Calculated properties

Crystal & Symmetry & Method & Remark & Result \\
\hline
GdRb$_3$Br$_6$ & C2 & r2SCAN & the magnetic order is undecided & maximum on-site magnetic moment 6.97 Bohr magnetons; spontaneous magnetization 0.18 T; FM stabilisation energy against the most favourable competing order 0.0 meV per magnetic atom \\
VSr$_2$Cl$_6$ & P2$_1$/c & r2SCAN & the magnetic order is undecided & maximum on-site magnetic moment 2.44 Bohr magnetons; spontaneous magnetization 0.15 T; FM stabilisation energy against the most favourable competing order 0.0 meV per magnetic atom \\
Fe$_4$Cu$_3$SmO$_{12}$ & Im$\bar{3}$ & r2SCAN & 4f moments left out & maximum on-site magnetic moment 3.36 Bohr magnetons; spontaneous magnetization 0.84 T; absolute DOS spin polarization at E$_F$ 89 %; FM stabilisation energy against the most favourable competing order 18 meV per magnetic atom \\
YMn2PN & Cmcm & r2SCAN & - & maximum on-site magnetic moment 2.74 Bohr magnetons; spontaneous magnetization 0.00 T; absolute DOS spin polarization at E$_F$ 0.00 %; FM stabilisation energy against the most favourable competing order -191 meV per magnetic atom \\